MACE-MPA-0 (machine-learned potential) gives ZnTaNbN4 [Imma] (remark: doubtful: the cell and its end members may not have kept one structure) a mixing enthalpy with respect to Fd-3m ZnTa2N4 and Fd-3m ZnNb2N4 of 0.326 meV/atom.